Simulation summary

| Compound | System | Functional | Shortest nonbonded distance from adsorbate O to surface Co [Å] |
|---|---|---|---|
| EtCOOH adsorbed on Co(0001), with a full layer of H in fcc hollows | coverage 1.19 per nm², intact | r2SCAN+rVV10 | 3.40 |